Computed values

RbNdMo2O8 in Pbcn by r2SCAN with HSE06 band edges (remark: only lower bounds) → p-type Fermi-level pinning energy relative to the valence band maximum 1.88 eV
O6 Rh1 Sr2 Ta1 in I4/m by r2SCAN with HSE06 band edges → p-type Fermi-level pinning energy relative to the valence band maximum 0.63 eV, E_C − E_F at the n-type dopability limit 0.84 eV
F2 Mg1 in Pbcn by r2SCAN with HSE06 band edges (remark: only lower bounds) → p-type Fermi-level pinning energy relative to the valence band maximum -0.04 eV, E_C − E_F at the n-type dopability limit 0.00 eV
wolframite-type GaTaO4 in P2/c by r2SCAN with HSE06 band edges → p-type Fermi-level pinning energy relative to the valence band maximum 2.19 eV, E_C − E_F at the n-type dopability limit 0.59 eV
Hg1 Rh2 Se4 in Fd-3m by r2SCAN with HSE06 band edges → p-type Fermi-level pinning energy relative to the valence band maximum -0.05 eV, E_C − E_F at the n-type dopability limit -0.15 eV
Cd1 In1 P1 S1 in R3m by r2SCAN+rVV10 with HSE06 band edges → p-type Fermi-level pinning energy relative to the valence band maximum 0.44 eV, E_C − E_F at the n-type dopability limit -0.36 eV
Ba1 Bi1 O6 Sb1 in P-31c by r2SCAN with HSE06 band edges → p-type Fermi-level pinning energy relative to the valence band maximum 1.23 eV
BaCaTe4 in P4/nbm by r2SCAN+rVV10 with HSE06 band edges → p-type Fermi-level pinning energy relative to the valence band maximum -1.09 eV, E_C − E_F at the n-type dopability limit 0.44 eV
Ca2ScSbO6 in P21/c by r2SCAN with HSE06 band edges → p-type Fermi-level pinning energy relative to the valence band maximum 1.57 eV, E_C − E_F at the n-type dopability limit 1.60 eV
ZnPdF6 in R-3 by r2SCAN with HSE06 band edges (remark: only lower bounds) → p-type Fermi-level pinning energy relative to the valence band maximum -0.11 eV, E_C − E_F at the n-type dopability limit -0.20 eV
In1 Sb1 Se1 in Cm by r2SCAN+rVV10 with HSE06 band edges → p-type Fermi-level pinning energy relative to the valence band maximum 0.19 eV, E_C − E_F at the n-type dopability limit -0.21 eV
Ca2 O8 Se3 in P-1 by r2SCAN with HSE06 band edges → p-type Fermi-level pinning energy relative to the valence band maximum 0.99 eV, E_C − E_F at the n-type dopability limit 1.59 eV
Bi1 Cs5 Mo4 O16 in C2/c by r2SCAN with HSE06 band edges → p-type Fermi-level pinning energy relative to the valence band maximum 1.63 eV, E_C − E_F at the n-type dopability limit 1.48 eV
Ba4 N4 Ti1 in P-1 by r2SCAN with HSE06 band edges → p-type Fermi-level pinning energy relative to the valence band maximum 0.38 eV
Nb2 Ni1 Ru1 Sn2 in I-42d by r2SCAN with HSE06 band edges → p-type Fermi-level pinning energy relative to the valence band maximum 0.39 eV, E_C − E_F at the n-type dopability limit -0.36 eV
CuAuGa2O4 in P-6m2 by r2SCAN with HSE06 band edges (remark: only lower bounds) → p-type Fermi-level pinning energy relative to the valence band maximum -0.74 eV, E_C − E_F at the n-type dopability limit 0.76 eV
K1 Na1 Nd1 O5 Ta1 in P4/nmm by r2SCAN with HSE06 band edges (remark: only lower bounds) → p-type Fermi-level pinning energy relative to the valence band maximum 1.12 eV, E_C − E_F at the n-type dopability limit 0.00 eV
Ag1 Al1 S1 Se1 in Cc by r2SCAN with HSE06 band edges → p-type Fermi-level pinning energy relative to the valence band maximum 0.02 eV, E_C − E_F at the n-type dopability limit 0.96 eV
Al2 Se3 in Cc by r2SCAN with HSE06 band edges → p-type Fermi-level pinning energy relative to the valence band maximum -0.10 eV, E_C − E_F at the n-type dopability limit 0.52 eV
wurtzite MgTe in P63mc by r2SCAN+rVV10 with HSE06 band edges → p-type Fermi-level pinning energy relative to the valence band maximum 0.22 eV, E_C − E_F at the n-type dopability limit 0.03 eV
Cs(NH3)NH2 in Pnma by r2SCAN with HSE06 band edges (remark: only lower bounds) → p-type Fermi-level pinning energy relative to the valence band maximum 2.06 eV, E_C − E_F at the n-type dopability limit 0.40 eV
BiCuPdSe3 in P212121 by r2SCAN with HSE06 band edges → p-type Fermi-level pinning energy relative to the valence band maximum -0.06 eV, E_C − E_F at the n-type dopability limit -0.29 eV
TlBiTe2 in R-3m by r2SCAN+rVV10 with HSE06 band edges → p-type Fermi-level pinning energy relative to the valence band maximum -0.22 eV, E_C − E_F at the n-type dopability limit -0.02 eV
Cd5OS4 in I-4m2 by r2SCAN with HSE06 band edges → p-type Fermi-level pinning energy relative to the valence band maximum 0.79 eV, E_C − E_F at the n-type dopability limit -1.29 eV
CdZn2S3 in Cc by r2SCAN with HSE06 band edges → p-type Fermi-level pinning energy relative to the valence band maximum -0.18 eV, E_C − E_F at the n-type dopability limit -0.22 eV
Ca1 Mg1 Se2 in R-3m by r2SCAN with HSE06 band edges → p-type Fermi-level pinning energy relative to the valence band maximum -0.25 eV, E_C − E_F at the n-type dopability limit 0.47 eV
Mg2 N3 V1 in Cmc2_1 by r2SCAN with HSE06 band edges → p-type Fermi-level pinning energy relative to the valence band maximum 1.01 eV, E_C − E_F at the n-type dopability limit -0.46 eV
Bi1 Sc1 Te3 in R3m by r2SCAN+rVV10 with HSE06 band edges → p-type Fermi-level pinning energy relative to the valence band maximum -0.27 eV, E_C − E_F at the n-type dopability limit 0.73 eV
Au1 In1 S1 in P2_1/c by r2SCAN with HSE06 band edges → p-type Fermi-level pinning energy relative to the valence band maximum 0.15 eV, E_C − E_F at the n-type dopability limit -0.60 eV
Ag1 Cu1 Ge1 Hg1 S4 in I-4 by r2SCAN with HSE06 band edges (remark: only lower bounds) → p-type Fermi-level pinning energy relative to the valence band maximum 0.54 eV, E_C − E_F at the n-type dopability limit 0.13 eV
monoclinic AgSbS2 in C2/c by r2SCAN with HSE06 band edges → p-type Fermi-level pinning energy relative to the valence band maximum 0.12 eV, E_C − E_F at the n-type dopability limit 0.60 eV
Ba1 K1 O7 Si2 Y1 in P2_1/c by r2SCAN with HSE06 band edges (remark: only lower bounds) → p-type Fermi-level pinning energy relative to the valence band maximum 1.57 eV, E_C − E_F at the n-type dopability limit 1.46 eV